## BaSc<sub>2</sub>Bi<sub>2</sub>O (P4/mmm, #123)
Boltzmann equation in r²SCAN+rVV10 results
proportion of κ<sub>lat</sub> due to interband phonon tunnelling at 300 K (r2SCAN with vdW interactions): 3.04 %
mean phonon Γ/ω (r2SCAN+vdW, 300 K): 3.3 %

## (011)-oriented La<sub>3</sub>HgO<sub>2</sub> surface (Immm, #71)
r²SCAN results
specific surface energy: 0.77 J/m²

## Pt<sub>2</sub>In<sub>3</sub> (P-3m1, #164)
phonons alone in PBEsol, at 300 K results
300 K mean free path of conduction electrons: 19.1 nm

## (120)-oriented LiAlS<sub>2</sub> surface (Pna2<sub>1</sub>, #33)
r²SCAN results
specific surface energy: 0.68 J/m²

## Cd(C<sub>6</sub>H<sub>6</sub>PO<sub>2</sub>)Cl·H<sub>2</sub>O (C2/c, #15)
r²SCAN results
ε<sub>elec</sub> from r2SCAN: 2.92

## Hf<sub>4</sub>CoN<sub>2</sub> (Cmcm, #63)
r²SCAN, from the optical spectrum results
plasma frequency of the Drude term: 3.00 eV

## K2BeSnTe4 (I-42m)
r²SCAN results
bulk modulus B<sub>0</sub>: 21 GPa

## HfTeSe<sub>4</sub> (P2/m, #10)
r²SCAN+rVV10 results
bulk modulus B<sub>0</sub>: 32 GPa

## ilmenite-type TiSnO3 (R-3)
strained cells' stresses (r²SCAN+rVV10) results
AMSET input longitudinal modulus: 84 GPa

## Sr<sub>4</sub>Ag<sub>3</sub>Mn<sub>2</sub>O<sub>4</sub>S<sub>4</sub> (Ibam, #72)
PBEsol+DMFT at 600 K, paramagnetic, with an assumed rate for phonons results
electrical resistivity at 600 K from dynamical mean-field theory: 2157 μΩ·cm
DFT+DMFT thermopower S(600 K): -3.8 μV/K

## Hf3Rh4Si4 (Immm), gap: HSE06
an index that was given by hand results
remark: with an index that was given by hand
best focus (BF) difference between two pitches on the photomask: 12.5 nm
thickness for OD 3 at 193 nm: 57 nm
contrast of the reticle's dense line/space pattern: 93.4 %
index of refraction of the film at 193 nm: 1.10
k<sub>film</sub>(193 nm): 1.95

## ScTaOs<sub>2</sub> (Fm-3m, #225)
r²SCAN results
elastic shear modulus: 136 GPa
Young's modulus (Y): 345 GPa

## Ca2FeAlO5 (Ima2)
HSE06 results
remark: without scattering by spins
lattice thermal conductivity κ<sub>a</sub> at 300 K (Boltzmann transport, HSE06 hybrid functional): 2.05 W m-1 K-1
phononic thermal conductivity κ<sub>ph</sub> parallel to the crystallographic b axis at 300 K from the BTE at the HSE06 level: 2.42 W m-1 K-1
lattice thermal conductivity along the c axis at 300 K (BTE, HSE06): 3.07 W m-1 K-1
Tr(κ<sub>L</sub>)/3 of the isotope-pure crystal at 300 K from the phonon Boltzmann equation with HSE06: 2.52 W m-1 K-1
lattice thermal conductivity along the most conductive direction at 300 K from the Boltzmann transport equation with HSE06: 3.07 W m-1 K-1

## Rb<sub>2</sub>Ag<sub>3</sub>In (Pmma, #51)
r²SCAN results
elastic shear modulus: 14 GPa
Young's modulus (Y): 36 GPa

## (100)-oriented MgZnS<sub>2</sub> surface (P-4m2, #115)
r²SCAN results
specific surface energy: 0.60 J/m²

## (11-1)-oriented Hf<sub>6</sub>N<sub>5</sub> surface (C2/m, #12)
PBEsol results
specific surface energy: 2.41 J/m²